DFT results

* a-InGaZnO₄, In atom (neighbours O at 2.07, 2.10, 2.30, 2.34 and 2.61 Å; nearest metal Ga at 3.04 Å; 2.12 Å from the defect) with the most spin in its sphere at an O vacancy holding two H (charge +1; as H2; the missing O was bonded to 2 In and 1 Ga; nearest metals In at 2.1 Å, Ga at 2.3 Å, In at 3.0 Å, Ga at 3.7 Å and Ga at 3.8 Å): HSE06 on r2SCAN geometries (remark: not checked against measurements; a learned potential made the glass; it may ionize in a larger cell; this method's Ga and In couplings were 30 to 70% too small in two measured radicals; the isotropic part lacks core polarization; this form is never the stable one in HSE06) ¹¹⁵In Fermi contact hyperfine coupling 6773 MHz, ¹¹⁵In hyperfine interaction along the principal axis of weakest coupling 6687 MHz, ¹¹⁵In HFCC (intermediate-magnitude principal component) 6688 MHz, ¹¹⁵In hyperfine interaction along the principal axis of strongest coupling 6944 MHz